Computed values

HSE06 predicts that monoclinic CuEuKH4 in No. 11 has a calculated energy band gap of 2.23 eV. r2SCAN+U gives tetragonal VMg2F6 in No. 136 a net magnetization of 0.33 μB/atom. r2SCAN predicts that Cd2RuF8 in C2/m has an atomic volume of 14.0 Å3/atom. r2SCAN predicts that tetragonal CoFeYP2 in No. 119 has a net magnetization of 0.00 μB/atom. r2SCAN+U predicts that triclinic LiMn2P4O14 in No. 1 has a hole mass 6° off [1−10] of 2.3 m0 and a hole mass 20° off [110] of 4.0 m0. r2SCAN predicts that EuAuCd in Pnma has a hyperbolic window width of 0.00 eV and a mean imaginary dielectric constant ε₂ due to interband transitions at wavelengths of 800 to 2500 nm of 42. r2SCAN+U+rVV10 shifted to the HSE06 gap gives trigonal CrPbTlCl6 in No. 149 a refractive index for 589 nm light polarised normal to the c axis of 2.04 and a refractive index n in the crystallographic c direction at λ = 589 nm of 1.99. r2SCAN gives monoclinic Ta2La2O7F2 in No. 12 a shortest Ta–O bond length of 1.90 angstrom, a shortest La–O bond length of 2.40 angstrom and a shortest La–F bond length of 2.49 angstrom. r2SCAN gives orthorhombic FeTaB in No. 51 a N(EF) with SOC of 0.41 per eV per atom and a binding energy per atom relative to free atoms (SOC included) of 6.65 eV atom⁻¹. r2SCAN predicts that tetragonal ordered Mg0.5Zn0.5Ni in No. 123 has a R(450 nm) of 39 %, a R(550 nm) of 56 %, a R(633 nm) of 63 % and a R(650 nm) of 64 %. r2SCAN predicts that Zr5CuSb3 in P63/mcm has an atomic volume of 20.8 Å3/atom. r2SCAN predicts that hexagonal CuGdSi in No. 194 has a silicon 3p occupation number per atom of 3.4 and a centroid of the occupied Si 3p PDOS (EF = 0) of -2.34 eV.